Simulation summary

cesium scandium telluride (CsScTe₂) in R-3m, #166 by HSE06 → average volume per atom 36.0 A^3/atom